FrO8PtS2 (#2) by HSE => computed E_g (direct) 1.83 eV
V2Pd3 (I4/mmm) by r²SCAN => highest spin moment in any atom-centred sphere 1.72 μB
PbIBr2 (C2/m) by r2SCAN+rVV10 => mean Pb Bader volume 25.0 Å³, mean I Bader volume 45.5 Å³, mean Br Bader volume 37.9 Å³
Pt6Y5 (#65) by r²SCAN => mean ε2 over 800–2500 nm (interband only, no Drude term) 28
InPd2Sn (#74) by r²SCAN => Pd 4d orbital occupancy per atom 9.4, palladium 4d band centre (filled states only, Fermi level at zero) -3.06 eV, In 5s orbital occupancy per atom 1.2, indium 5s band centre (filled states only, Fermi level at zero) -5.56 eV, In 5p orbital occupancy per atom 1.9, indium 5p band centre (filled states only, Fermi level at zero) -3.51 eV
Ni2SeTaTe2 (#11) by r2SCAN+rVV10 => reflectivity at 450 nm 43 %, reflectivity at 550 nm 41 %, reflectivity at 633 nm 41 %, reflectivity at 650 nm 41 %
GaLaPtSi (#63) by r²SCAN => Ga quadrupolar coupling constant C_Q (absolute value) 13.1 MHz, highest pure quadrupole resonance frequency of gallium 7.15 MHz, electric field gradient (EFG) V_zz at silicon nuclei -2.43 ×10²¹ V/m², η of the EFG at Si 0.12
In3Sn2 (#71) by r²SCAN => In 5s orbital occupancy per atom 1.4, indium 5s band centre (filled states only, Fermi level at zero) -4.48 eV, In 5p orbital occupancy per atom 1.7, indium 5p band centre (filled states only, Fermi level at zero) -3.85 eV, Sn 5s orbital occupancy per atom 1.6, tin 5s band centre (filled states only, Fermi level at zero) -6.47 eV
AsBa7Bi2O2 (#139) by r2SCAN+rVV10 => shear modulus G 19.5 GPa, Young's modulus (Y) 50.0 GPa, Poisson's ratio ν 0.28, mass per unit volume 6.12 g/cc, modulus of hydrostatic compression 38.4 GPa, universal anisotropy index A^U 0.13
monoclinic Ba2BiO6Sb by r²SCAN => electron effective mass m* 0.36 m_0
Cl6NaThTl (#163) by r2SCAN+rVV10 => energy separation ΔE to the next valence band 0.39 eV
Cd2InLiS4 (#121) by r²SCAN => m_e* (∥ ab) 0.24 m_0, c-axis electron effective mass 0.25 m_0